crystal  symmetry  system  theory  result
Sr3P6O6N8  P-3  interstitial H  r²SCAN with HSE06 band edges  (1+/1-) thermodynamic transition level above the valence band edge 2.81 eV; (1+/1-) thermodynamic transition level below the conduction band edge 3.20 eV
Al₅C₃N  P6₃/mmc, no. 194  point defect V_Al, Wyckoff position 4f (1/3, 2/3, 0.05)  HSE06  (2-/3-) thermodynamic transition level above the valence band edge 1.21 eV; (2-/3-) thermodynamic transition level below the conduction band edge 1.11 eV
anosovite-type Ta₃N₅  -  point defect Cr_Ta, at (0, 0.13, 0.56), Wyckoff 8f  r²SCAN with HSE06 band edges  (1+/0) thermodynamic transition level above the valence band edge 0.78 eV; (1+/0) thermodynamic transition level below the conduction band edge 1.46 eV; (0/1-) thermodynamic transition level above the valence band edge 1.00 eV; (0/1-) thermodynamic transition level below the conduction band edge 1.24 eV; (1-/2-) thermodynamic transition level above the valence band edge 1.30 eV; (1-/2-) thermodynamic transition level below the conduction band edge 0.94 eV
ordered Ba₀.₅Sr₀.₅CuSeF  P4mm, no. 99  point defect Li_Sr  DD-RSH-CAM  (0/1-) thermodynamic transition level above the valence band edge 0.10 eV; (0/1-) thermodynamic transition level below the conduction band edge 3.35 eV